Computed values

| Crystal | Symmetry | Functional | Remark | Result |
|---|---|---|---|---|
| hexagonal K3As(0001)/hexagonal MoS2(0001) interface | - | r2SCAN+rVV10 | - | interface separation energy 0.523 J m⁻²; shortest distance across the interface 3.18 Å; interface dipole potential -2.63 eV |
| Fm-3m Ag(111) on Pnma LaBO3(101), fit 3 | - | r2SCAN+rVV10 | this method failed a lab check: work of separation | interface separation energy 0.640 J m⁻² |
| bilayer CaPSe3 | - | r2SCAN+rVV10 | this method failed a lab check: work of separation | separation work 0.218 J m⁻² |
| marcasite-type NiSb2(101)/rhombohedral CuAlO2(01-12) interface | - | r2SCAN+rVV10 | this method failed a lab check: work of separation | interface separation energy 0.562 J m⁻² |
| rhombohedral ZnGaPS | R3m, no. 160 | r2SCAN+rVV10 | - | bulk modulus 85 GPa |
| cubic Cs2PbCl6(100)/trigonal CaSb2O6(10-12) interface | - | r2SCAN+rVV10 with HSE06 band edges | - | valence band lineup (Cs2PbCl6 measured from CaSb2O6) 0.780 eV; conduction band lineup (Cs2PbCl6 measured from CaSb2O6) -1.60 eV |
| orthorhombic CaTiO3(010) covered by A15 Nb3Au(100) | - | r2SCAN+rVV10 with HSE06 band edges | this method failed a lab check: a barrier's change between two metals on one substrate | Φ_Bn 0.243 eV; Φ_Bp 3.68 eV |
| corundum-type Mg4Nb2O9(0001)/hexagonal SrCuAs(0001) interface | - | r2SCAN+rVV10 | - | interface separation energy 1.84 J m⁻²; shortest distance across the interface 2.43 Å |